{"formula": "GeBi₂SeTe₃", "case": "freestanding sheet, double layer, interlayer rotation 180°, Se at the Bi top site", "xc": "DFT (LDA)", "remark": "doubtful", "E_vac − EF [eV]": 4.4}
{"formula": "HfVO₄", "sg": "I4̄m2, No. 119", "xc": "DFT-PBE", "net magnetic moment μ [Bohr magnetons per atom]": 0.2}